First-principles data

PBE run on monoclinic ordered Sn0.125Ge0.875 (Cm), +6.75% shear, axes [010] and [100] finished: mean distance to the nearest neighbour = 2.510 Å, shortest distance from Ge to its first shell of neighbours = 2.473 Å, longest distance from Ge to its first shell of neighbours = 2.670 Å